Computed values

Calculations on olivine-type Ca₂SiSe₄ with strained cells' stresses (r2SCAN+rVV10) yield a longitudinal modulus, as AMSET was given it of 62 GPa.